1. SiO2 on Si(001) (model 3), Si vacancy with added H (charge 0; spin moment 1 μB; 3.0 Å into the Si from the interface; nearest its centre are H at 0.6 Å, Si at 1.8 Å and Si at 2.1 Å) in a stack: PBEsol on HSE06 geometries (remark: atoms' shifts narrowly missed their lab check; one small model of the interface; atoms move off their sites) change in initial-state Si 2p binding energy caused by the defect at one atom 1.8 Å from its centre 0.57 eV, change in initial-state Si 2p binding energy caused by the defect at one atom 2.1 Å from its centre -0.20 eV, change in initial-state Si 2p binding energy caused by the defect at one atom 2.5 Å from its centre 0.33 eV, change in initial-state Si 2p binding energy caused by the defect at one atom 2.7 Å from its centre 0.02 eV, change in initial-state Si 2p binding energy caused by the defect at one atom 3.2 Å from its centre 0.65 eV, change in initial-state O 1s binding energy caused by the defect at one atom 3.4 Å from its centre 0.18 eV